Computed values

Al5GaN6 (No. 157)
functional: MACE-MPA-0 (machine-learned potential)
bulk modulus: 178 GPa

NbTaV2Se8 (P-1)
functional: PET-OMat-S (machine-learned potential)
bulk modulus: 50 GPa

YSc2In2N5 (No. 71)
functional: GGA-PBEsol
bulk modulus: 188 GPa

Be2Br3Cl (No. 8)
functional: PET-OMAD-S+D3(BJ) (machine-learned potential)
bulk modulus: 13 GPa

SnSiC2 (No. 160)
functional: PET-OMAD-S (machine-learned potential)
bulk modulus: 163 GPa

BaSrZrTiO6 (No. 47)
functional: MACE-MPA-0+D3(BJ) (machine-learned potential)
bulk modulus: 164 GPa

PdNiSi2 (Pmn21)
functional: SevenNet-0 (machine-learned potential)
remark: doubtful: it relaxed to a cell whose proportions differ from the given one's by over 8%
bulk modulus: 150 GPa

TiVSi4 (No. 38)
functional: PET-OMat-S (machine-learned potential)
bulk modulus: 142 GPa

Sc3Ga2N5 (C2/m)
functional: PET-OMAD-S+D3(BJ) (machine-learned potential)
bulk modulus: 219 GPa

Si5C3Ge2 (No. 119)
functional: PET-OMat-S (machine-learned potential)
bulk modulus: 131 GPa

HfTi2N3 (No. 164)
functional: MACE-MPA-0 (machine-learned potential)
bulk modulus: 255 GPa

HfTa2C3 (No. 164)
functional: PET-OMat-S (machine-learned potential)
bulk modulus: 281 GPa

MgZn4O5 (No. 82)
functional: GGA-PBEsol
bulk modulus: 139 GPa

WN2 (No. 187)
functional: PET-OMat-S (machine-learned potential)
bulk modulus: 346 GPa

rock-salt SnTe (Fm-3m)
functional: GGA-PBEsol
bulk modulus: 47 GPa
measured: bulk modulus 43.3 GPa (cubic, single crystal, 250 K, from single-crystal elastic constants)

Sc2AlInSi4O14 (No. 5)
functional: GGA-PBEsol
bulk modulus: 165 GPa

Ca4As2Se (P-6m2)
functional: GGA-PBEsol
bulk modulus: 40 GPa

Mg2GeO4 (No. 122)
functional: GGA-PBEsol
bulk modulus: 73 GPa
measured: Mg2GeO4 (phase not stated): bulk modulus 179 GPa

MoW2C3 (No. 155)
functional: PET-MAD-S 1.6 (machine-learned potential)
bulk modulus: 307 GPa

tausonite (SrTiO3)
functional: GGA-PBE
bulk modulus: 171 GPa
measured: bulk modulus 179 GPa

Cd4SeS3 (No. 215)
functional: MACE-MPA-0 (machine-learned potential)
bulk modulus: 48 GPa

Sn4S6TeSe (R3m)
functional: r²SCAN
bulk modulus: 42 GPa

PI3 (R-3)
functional: LDA
bulk modulus: 30 GPa

SnSiO4 (I41md)
functional: GGA-PBEsol
bulk modulus: 216 GPa

TiSnS2Se2 (No. 156)
functional: PBE+D3(BJ)
bulk modulus: 37 GPa

In2GaAlSbAs3 (No. 8)
functional: PET-OMAD-S (machine-learned potential)
bulk modulus: 53 GPa

MnBiFeRuO6 (No. 146)
functional: CHGNet 0.3.0 (machine-learned potential)
remark: not the ground state
bulk modulus: 111 GPa

V3TaNb2C6 (No. 174)
functional: PET-OMAD-S (machine-learned potential)
bulk modulus: 256 GPa

K3NaSe2 (P-4m2)
functional: SevenNet-l3i5+D3(BJ) (machine-learned potential)
bulk modulus: 20 GPa

CsLiBr2 (P4/nmm)
functional: GGA-PBE
bulk modulus: 14 GPa

Sb4Se3Te3 (P2/m)
functional: PBE+D3(BJ)
bulk modulus: 39 GPa

BaPbS2 (No. 14)
functional: PET-OMat-S (machine-learned potential)
bulk modulus: 28 GPa